r2SCAN meta-GGA run on Ca2Pd3PtSi4 (#115) finished: states at Fermi level with spin-orbit coupling = 0.42 per eV per atom
r2SCAN meta-GGA run on AuSn3 (#139) finished: states at Fermi level with spin-orbit coupling = 0.35 per eV per atom
r2SCAN meta-GGA run on AgMg4Pd2Pt (#166) finished: states at Fermi level with spin-orbit coupling = 0.32 per eV per atom
r2SCAN meta-GGA run on Mg8IrCu2 (C2/m) finished: states at Fermi level with spin-orbit coupling = 0.34 per eV per atom, cohesive energy with spin-orbit coupling = 2.65 eV/atom
r2SCAN meta-GGA run on Ca4PtRh (#15) finished: states at Fermi level with spin-orbit coupling = 0.46 per eV per atom, cohesive energy with spin-orbit coupling = 3.69 eV/atom
r2SCAN meta-GGA run on AuC2SbY4 (#187) finished: states at Fermi level with spin-orbit coupling = 0.44 per eV per atom
r2SCAN meta-GGA run on Al4La2Pt3Sn (#115) finished: states at Fermi level with spin-orbit coupling = 0.58 per eV per atom
r²SCAN+rVV10 run on Rb3Sc2Te6Th (#12) finished: states at Fermi level with spin-orbit coupling = 0.49 per eV per atom
r2SCAN meta-GGA run on Hf2Pt2Sn (#127) finished: states at Fermi level with spin-orbit coupling = 0.37 per eV per atom
r2SCAN meta-GGA run on B6RuYb2 (#55) finished: states at Fermi level with spin-orbit coupling = 0.83 per eV per atom
r2SCAN meta-GGA run on Hf3N2Zr5 (#72) finished: states at Fermi level with spin-orbit coupling = 0.83 per eV per atom, cohesive energy with spin-orbit coupling = 6.29 eV/atom
r2SCAN meta-GGA run on Sr2Pt4SnSi3 (P-4m2) finished: states at Fermi level with spin-orbit coupling = 0.40 per eV per atom